Computed values

ordered Nb0.5Ta0.5Si(010) in Amm2, orthorhombic, 6.5 Å film by DFT (PBE) -> mean nearest-neighbour (NN) spacing 2.584 Å, film thickness measured between the outermost atomic centers 4.740 Å, smallest interatomic separation 2.566 Å